Calculations on the reaction Zn-O-H* + HfCl4 → Zn-O-HfCl3* + HCl (next cycle's ligand exchange; following O-H* + ZnMe2 → O-ZnMe* + CH4 and then O-ZnMe* + H2O → O-Zn(OH)* + CH4; the grafted Zn is bonded to one O and one OH of the surface) on α-cristobalite SiO2(101) with 4.9 Q3 silanols (single Si-OH) per nm² (1.63 nm² cell) with r2SCAN+rVV10 yield a TS distance between the H and Cl atoms that become bonded of 1.54 angstrom, a TS distance between the Hf and O atoms that become bonded of 1.92 angstrom, a transition-state interatomic distance of the O–H bond broken in the reaction of 1.23 angstrom, a transition-state interatomic distance of the Hf–Cl bond broken in the reaction of 3.62 angstrom and a lower bound on the imaginary frequency of the transition state of 193 1/cm.